DFT results

At the hybrid DFT (HSE06) level, an In–Al defect pair (In_{Si}–Al_{Si}) in diamond cubic silicon (charge -1, spin 1/2, about C3v symmetry, nucleus: Si with 4 Si at 2.35 to 2.36 Å, 3.68 Å from the atom with the most spin, mean of 3 alike) (remark: the isotropic part lacks core polarization) shows an isotropic ²⁹Si hyperfine coupling a of -20.2 MHz and an axial ²⁹Si hyperfine coupling b (A∥ = a + 2b) of -3.46 MHz.